Simulation summary

Task: estimate the r2SCAN molecular dynamics result for the recoil ejection of O from the surface of initially clean Al(100) with 3.1 O atoms added per nm² (outermost O atom with 3 O-Al bonds to the surface, 10.07 eV recoil along the outward surface normal, 1.27 nm² cell, 0 K, single trajectory).
Answer: mag. moment on the O (atomic spheres, 57.08 fs) 1.24 μB, mag. moment on the O (atomic spheres, 71.85 fs) 1.28 μB and mag. moment on the O (atomic spheres, 88.15 fs) 1.31 μB

Q: What does r2SCAN molecular dynamics give for the recoil ejection of O from the surface of Si0.5Ge0.5(100)-(2×1), with one H on each dimer atom, then modified (added O: 3.3 per nm²) (kick along the outward normal to the O atom, which has 2 O-Si bonds to the surface and lies 1.36 Å below the highest atom, 1.22 nm² cell at 0 K, one trajectory after a recoil of 12.35 eV)?
A: The mag. moment on the O (atomic spheres, 4.53 fs) is 0.00 μB, the mag. moment on the O (atomic spheres, 9.65 fs) is 0.00 μB, the mag. moment on the O (atomic spheres, 14.75 fs) is 0.50 μB, the mag. moment on the O (atomic spheres, 22.11 fs) is 0.99 μB, the mag. moment on the O (atomic spheres, 30.63 fs) is 1.04 μB and the mag. moment on the O (atomic spheres, 42.92 fs) is 1.21 μB.